First-principles data

| formula | space group | system | method | remark | result |
|---|---|---|---|---|---|
| MgO | Fm-3m | B on Mg's site next to Na on Mg's site, charge -1, spin 1/2, about Cs symmetry, nucleus: O with 6 Mg at 2.05 to 2.12 Å, 4.2 Å from the atom with the most spin, mean of 2 alike | r²SCAN on HSE06 geometries | - | quadrupole coupling eQVzz/h of ¹⁷O -0.26 MHz; net spin on the atom (in its Voronoi cell) 0.003 electrons |
| pristine C54 TiSi2(001) | - | F atom (bonded to Si) of intact adsorbed SiF2, coverage 0.64 per nm² | r²SCAN ΔSCF on r²SCAN+rVV10 geometries | not checked against measurements; the thin slab distorts; the surface is metastable, as it has a lower form; a bond of the surface opens | core-level F 1s binding-energy shift (relative to F bonded to Si in gaseous SiF2, after adding the adsorbate-free surface's work function) -3.46 eV; initial-state part of the F 1s shift (relative to F bonded to Si in gaseous SiF2, after adding the adsorbate-free surface's work function) -0.83 eV; final-state (screening) part of the F 1s shift (relative to F bonded to Si in gaseous SiF2, after adding the adsorbate-free surface's work function) -2.63 eV |
| OH-terminated α-cristobalite SiO2(101), 4.9 single SiOH/nm² | - | reaction O-H* + CoCp(CO)2 → O-Co(CO)2* + CpH (first ligand exchange), 1.63 nm² cell | r²SCAN+rVV10 | - | length of the new Co-O bond in the product 1.83 Å |
| elementary step SiFCH3* → CH3* + SiF* on Ti5Si3(0001) with mixed Si/Ti termination | - | - | optB88-vdW//rev-vdW-DF2 | not checked against measurements; the program warned about an electronic state | reaction energy (each species adsorbed separately) -0.17 eV |
| m-HfO2(001) with TiN(111) top and bottom electrodes | - | Ti atom (bonded to 1 H at 1.95 Å, 3 N at 2.03 to 2.10 Å and 1 O at 2.21 Å; bonded to the added H; in the electrode's outer plane) at interstitial H (0.9 Å outside the electrode's outer plane) in a stack | LAK ΔSCF on r²SCAN geometries | atoms' shifts narrowly missed their lab check; one small model of the interface | core-level Ti 2p3/2 binding energy (from the Fermi level, calibrated to one measured line) 454.56 eV; core-level Ti 2p binding-energy shift (relative to the mean line inside the electrode without the defect) -0.52 eV |
| interstitial H in amorphous In-Ti oxide (In:Ti = 5:1) | - | 155-atom sample no. 6 | DD-PBE0 | a learned potential made the glass; not checked against measurements | transition level below conduction band (+1/-1, between each charge's most stable site, counting only the hydride at -1) -0.71 eV; transition level below conduction band (+1/-1, between each charge's most stable site) -0.24 eV |
| Ru (elemental ruthenium) | P63/mmc | substitutional-interstitial Mn-O pair (Mn on the Ru site), 96-site supercell | r2SCAN | not checked against measurements; the functionals find different magnetic states | binding energy (of the most stable configuration found, positive if they attract) 0.908 eV |
| rutile TiO2 | P42/mnm | Mo on Ti's site, net spin 1 μB at charge +1 and 2 μB at charge 0 | r²SCAN + one-dimensional multiphonon theory with HSE06 coupling | depends on the cell's size; the host also self-traps holes; depends on where the coupling is taken; such values missed their lab check badly, and real capture can be far faster | direct multiphonon capture cross-section at 300 K (hole capture at charge 0) 4.6e-20 cm² |
| amorphous form of InGaZnO4 | - | Ga atom (bonded to 4 O; 3.26 Å from the defect) at interstitial H (charge -1; as H on metal; nearest metals Ga at 1.7 Å, Zn at 1.7 Å, Zn at 2.7 Å, Ga at 3.3 Å and Ga at 3.3 Å) | r2SCAN | such values missed their lab check; a learned potential made the glass; usually not the lowest form at this charge; includes a lasting rearrangement of the glass | quadrupole coupling C_Q of ⁷¹Ga 10.0 MHz; field-gradient asymmetry η 0.73 |
| h-boron nitride | - | Mg_B–Mg_B center, at the measured lattice, charge -2 | r2SCAN | - | Bader charge of N (one atom 2.8 Å from the defect's centre) -2.20 e; Bader charge of B (mean over 2 atoms 2.8 Å from the defect's centre) 2.21 e; Bader charge of N (one atom 2.9 Å from the defect's centre) -2.24 e; Bader charge of N (mean over 2 atoms 3.1 Å from the defect's centre) -2.21 e; Bader charge of B (one atom 3.3 Å from the defect's centre) 2.19 e; Bader charge of B (one atom 3.4 Å from the defect's centre) 2.20 e |
| inward diffusion of H at the stepped Rh(211) surface | - | the most weakly bound atom of an adsorbed layer of 9.9 H atoms/nm² (7 per cell), with the others left on the surface, from its most stable site on the surface to that up to 2.15 Å deep | RPBE on rescaled rev-vdW-DF2 geometries | not checked against measurements; the saddle leads to a state with another adatom moved | overall barrier (without zero-point energy) 0.69 eV |
| amorphous Ga2O3 | - | O atom (neighbours Ga at 1.87 Å (which has 4 O), Ga at 1.91 Å (3 O), Ga at 1.95 Å (5 O); 3.55 Å from the defect) at an O vacancy (charge 0; the missing O was bonded to 4 Ga; nearest metals Ga at 2.0 Å, Ga at 2.1 Å, Ga at 2.3 Å, Ga at 2.3 Å and Ga at 3.1 Å) | LAK ΔSCF on r²SCAN geometries | not checked against measurements; a learned potential made the glass | core-level O 1s binding-energy shift (relative to its element's mean in the defect-free film) -0.31 eV |
| GeSi3 | P-4m2 | point defect Ce_Si, an ordered alloy, on the 2g site with 2 Si + 2 Ge neighbours at a mean 2.38 Å | HSE06 | this method missed its lab check | highest stable charge 1 e; lowest stable charge -1 e |
| hydroxyl-terminated monoclinic HfO2(-111) with 2.3 terminal and 2.3 bridged OH per nm² | - | band of the Hf-O stretch of OH bonded to Hf (one mode per cell) at the reacting site after the step (O)2HfCl2* + H2O → (O)2HfCl(OH)* + HCl (earlier: HfCl4 binds at O-H and loses Cl as HCl, then the grafted group loses Cl as HCl to another O-H), 1.3 nm² cell | r²SCAN+rVV10 | not checked against measurements; the product may have lower forms | infrared intensity (per cell, field normal to the surface) 4.2 km/mol |
| hydroxylated wurtzite ZnO(0001), OH_br density = 5.6 nm⁻² (br = bridging) | - | reaction OH* + EtOH → OEt* + H2O (surface group's replacement), 1.08 nm² cell | ωB97M-V//r²SCAN+rVV10 | not checked against measurements; a more strongly bound state lies off this path; the polar slab has an unscreened field | adsorption energy before reaction (negative if bound) -0.98 eV |
| reaction Si3H8* → SiH3SiHSiH3* + H* on Si-terminated IrSi(011) (axes b < a < c) precovered with 5.1 F per nm² | - | 1.57 nm² cell | rev-vdW-DF2 | the saddle is mainly another motion than the bond's breaking | Si-H distance in the transition state (breaking bond) 1.61 Å; magnitude of the transition state's imaginary frequency (rigid slab) 50 cm-1; net Bader charge on the adsorbate in the transition state 0.35 e; zero-point correction to the forward barrier 0.01 eV |
| Mg-doped layered hexagonal ZnS (16.7% of cation sites, layers held flat) | - | stress-free, one quasi-random Zn40Mg8S48 cell | HSE06 on r²SCAN+rVV10 geometries | not checked against measurements | energy relative to the wurtzite phase 291.9 meV per formula unit |
| HfZrO4 (hafnium zirconate) | Pc | V_O–W_Hf center, polar orthorhombic phase, Hf and Zr in alternate (001) planes, charge 0, spin 1, on the O site with 2 Hf and 2 Zr at a mean 2.19 Å, about C1 symmetry, nucleus: Zr with 7 O at 2.04 to 2.29 Å, 3.46 Å from the atom with the most spin | HSE06 | - | net spin on the atom (in its Voronoi cell) 0.005 electrons; net s spin on the atom (in its PAW sphere) 0.002 electrons; net d spin on the atom (in its PAW sphere) 0.003 electrons |
| c-elemental silicon | - | S_Si–Bi_Si center, charge 0, spin 1/2, about Cs symmetry, nucleus: Si with 1 S at 2.33 Å and 3 Si at 2.33 to 2.35 Å, with the most spin, mean of 2 alike | r²SCAN on HSE06 geometries | probably depends on the cell's size; the isotropic part lacks core polarization | isotropic ²⁹Si hyperfine coupling a -37.5 MHz; axial ²⁹Si hyperfine coupling b (A∥ = a + 2b) -11.1 MHz |
| cubic diamond (carbon) | - | Mg_C–Be_C center, charge +1, spin 1/2, about Cs symmetry, nucleus: C with 4 C at 1.48 to 1.55 Å, 1.48 Å from the atom with the most spin, mean of 2 alike | PBEsol on HSE06 geometries | - | isotropic ¹³C hyperfine coupling a -8.84 MHz; axial ¹³C hyperfine coupling b (A∥ = a + 2b) 1.34 MHz; net spin on the atom (in its Voronoi cell) 0.004 electrons |
| gaseous BMe2(SMe) | - | name: (methanethiolato)dimethylborane | binary-encounter-Bethe (BEB) theory on G0W0 levels//ωB97X-D3(BJ) | not checked against measurements | electron energy at the peak of the ionization cross section 68 eV |
| decomposition Al(C2H5)2Cl* → Al(C2H5)Cl* + C2H5* on CuAl(001) in its η2 phase (Al/Cu-terminated, axes b < c < a) | - | - | RPBE//rev-vdW-DF2 | this method puts whole depositions too far uphill | reaction energy (each species adsorbed separately) -0.26 eV |
| amorphous Si3N4 slab bearing 4.3 NH2 and 4.3 NH per square nanometer of surface | - | band of the scissor of NH2 bonded to Si (4 modes per cell) at the reacting site before the step N-H* + SiMe3(NMe2) → N-SiMe3* + HNMe2, 1.2 nm² cell | PBEsol | not checked against measurements; one small patch, and a learned potential made the glass | infrared intensity (per cell, field normal to the surface) 91 km/mol |
| aqueous-phase Si–H scission of SiH2(OH)-H by HF | - | 3 further explicit waters, etchant at 1 mol/L, associative path | PBE0-D3(BJ)/SMD//B3LYP-D4 | this method missed its lab check; in ωB97M-V/SMD it lies below a neighboring minimum, so is no barrier from that side | Gibbs energy of the first transition state relative to the separated reactants (Si-F forms and 2 H transfers, 25 °C) 50.5 kJ/mol |